With PBE0-D3(BJ)//ωB97X-D3(BJ), we obtain for the gas-phase dissociative ionization e⁻ + IrCp(C2Me2)(CO) → IrCp(CO)⁺ + MeC≡CMe + 2 e⁻ (C2Me2: 2-butyne) (remark: not checked against measurements) a thermochemical threshold energy at 0 K of 9.56 eV.
Calculations on calcium-doped HfO$_{2}$, antipolar orthorhombic phase (Pbca), 9.38% of cation sites doped, 4.69% of oxygen sites vacant as compensation (σ = 0, single SQS configuration, Hf$_{29}$Ca$_{3}$O$_{61}$) with PBEsol (remark: not checked against measurements; the polar phase is strongly distorted; a more distorted form of the stress-free polar phase is lower) yield an energy relative to the polar Pca21 phase of -12.5 meV per formula unit.
With r2SCAN with HSE06 band edges + a hydrogenic model with r2SCAN's band mass, we obtain for a H-on-O substitution (HO) in cubic indium sesquioxide (remark: the host's gap may be too narrow; this method missed its lab check) a transition level above valence band (+1/0) of 2.58 eV and a transition level below conduction band (+1/0) of 0.03 eV.
With r2SCAN, we obtain for defect complex V_O + 2 H near the heterointerface of an amorphous Al$_{2}$O$_{3}$ film on amorphous InGaZnO$_{4}$ (distance from interface 1 into the amorphous InGaZnO$_{4}$: 2.4 Å) (remark: one site in one model; a nearby site is lower; a lower state of another sort isn't counted; a lower structure may be missing; the passivant doesn't stay bonded at the defect; includes a wider rearrangement of the stack; not checked against measurements) a binding energy (positive if bound) relative to 2 free H atoms (Fermi level at the VBM of amorphous InGaZnO4) of 8.77 eV and a binding energy (positive if bound) relative to 2 free H atoms (Fermi level at mid-gap of amorphous InGaZnO4) of 7.25 eV.